Simulation summary

Formula & Symmetry & Functional & Shear modulus [GPa] & Young's modulus [GPa] \\
\hline
K3BS3 & P21/c & r²SCAN & 7 & 17 \\